Crystal; Symmetry; Case; Theory; Remark; Result
trigonal ScHf₃C₂S₂; P3m1; -; HSE06; -; calculated band gap 0.0 eV
trigonal CoNiCuSn₂; P3m1; (11-20)-plane biaxial strain: +1%; r2SCAN; -; "unit-cell parameter a 4.198 angstrom; unit-cell edge length c 5.199 angstrom; calculated density 8.841 g/cm^3; average nearest-neighbor distance ⟨dNN⟩ 2.524 angstrom; shortest Cu–X distance (X in the first shell) 2.590 angstrom; longest Cu bond length in the first coordination shell 2.938 angstrom"
trigonal In₂B₂NSb₃; P3m1; -; LDA; -; heat of formation 0.3 eV atom⁻¹
tetragonal CdHg₂Zn₂Te₅; I-4m2; -; HSE06; -; volume per atom 33 Å³/atom
full-Heusler NbFe₂Al; Fm-3m; (110)-plane biaxial strain: -1%; SevenNet-l3i5 (machine-learned potential); -; "strain energy per atom 2.724 meV/atom; mean in-plane stress σ∥ (positive = tensile) -3.410 GPa"
rhombohedral ordered HgSi₀.₂₅Ge₀.₇₅; R3m; -; r2SCAN; -; "calculated density 8.257 g/cm^3; average nearest-neighbor distance ⟨dNN⟩ 2.526 angstrom; unit-cell parameter a 3.892 angstrom; unit-cell edge length c 48.21 angstrom; mean distance d_avg of the 4 nearest atoms from the Hg site 2.804 angstrom"
TaCo2Al; P4/mmm; -; r2SCAN+rVV10; -; "mean density of states in a window of roughly ±0.2 eV centred on EF 0.633 states/eV per atom; ⟨vF⟩ 4.181 10⁵ m/s"
CdZn3O4; P-4m2; -; LDA+U; doubtful; "mean high-frequency relative permittivity 5.369; long-wavelength refractive index n∞ averaged over polarisation directions 2.317"
cubic Ca₂AuSb; Fm-3m; fixed Sr₂AuSb cell; HSE06; -; calculated smallest direct gap 0.255 eV
SnGeSe4; C2/m; +1.5% biaxial strain in the (100) plane; rVV10; -; lowest optical phonon frequency at Γ (imaginary shown as negative) 54.87 cm-1
tetragonal GaBP₂; P-4m2; under uniaxial strain of -0.5% in the [001] direction; WC; -; "strain energy per atom 0.238 meV/atom; longitudinal stress in uniaxial tension (+) or compression (−) -0.931 GPa"
tetragonal Cs₃Ag₂I; P4/mmm; -; TASK; -; harmonic average of the effective mass of holes over crystal directions 0.416 mₑ